hexagonal ZIS in P6_3mc / r2SCAN+D3(BJ) / a 3.873 Å / lattice parameter c 24.44 Å / crystal density 4.428 g/cm3 / average nearest-neighbour interatomic distance 2.436 Å / mean layer spacing 12.22 Å [expt.: a = 3.85, c = 24.68 Å (polytype IIb, 300 K); ZnIn2S4 ((III)a layered polytype, R3m): density 4.42 g/cm³]